Simulation summary

compound  system  functional  remark  result
SiH-covered Ir(100)  1.19 nm² of surface per periodic cell  rev-vdW-DF2  a forced packing, past saturation  adlayer formation energy per adsorbate at 14.3/nm², with gaseous SiH4 and H2 as reference states -1.63 eV
adlayer of dmap on Al/Cu-terminated θ-CuAl2(101)  1.41 nm² cell, dmap: 1-dimethylamino-2-propoxide  optB88-vdW//rev-vdW-DF2  not checked against measurements; the surface itself rearranges; at best metastable in rev-vdW-DF2; lies above a mixture of thinner and denser layers in rev-vdW-DF2  adlayer energy of formation normalised per adsorbate, 2.8 adsorbates per nm², reference gases CH4, H2O, NH3 and H2 2.89 eV
an adlayer of atomic F on Al/Cu-terminated η2-CuAl(001) (axes b < c < a)  1.23 nm² cell  optB88-vdW//rev-vdW-DF2  not checked against measurements; the surface itself rearranges  mean formation energy per adsorbate at 6.5 per nm², against F2(g) -4.53 eV
atomic P adlayer on Rh(100)  1.16 nm² of surface per periodic cell  r2SCAN+rVV10//rev-vdW-DF2  -  adlayer formation energy per adsorbate at 10.3/nm², with gaseous PH3 and H2 as reference states -2.15 eV; adlayer formation energy per adsorbate at 13.8/nm², with gaseous PH3 and H2 as reference states -1.57 eV
adlayer of Cp on Al-terminated D023-ZrAl3(110)  1.47 nm² of surface per periodic cell  optB88-vdW//rev-vdW-DF2  not checked against measurements  adlayer formation energy per adsorbate at 0.7/nm², with gaseous CH4 and H2 as reference states 4.82 eV; adlayer formation energy per adsorbate at 1.4/nm², with gaseous CH4 and H2 as reference states 4.82 eV; adlayer formation energy per adsorbate at 2.0/nm², with gaseous CH4 and H2 as reference states 4.83 eV; adlayer formation energy per adsorbate at 2.7/nm², with gaseous CH4 and H2 as reference states 4.91 eV; adlayer formation energy per adsorbate at 3.4/nm², with gaseous CH4 and H2 as reference states 5.09 eV; adlayer formation energy per adsorbate at 4.1/nm², with gaseous CH4 and H2 as reference states 5.20 eV
NH2/Ti5Si3(0001), Si/Ti-terminated surface  1.44 nm² of surface per periodic cell  rev-vdW-DF2  not checked against measurements; the surface itself rearranges; at best metastable in rev-vdW-DF2; the program warned about an electronic state  adlayer formation energy per adsorbate at 13.9/nm², with gaseous NH3 and H2 as reference states -0.31 eV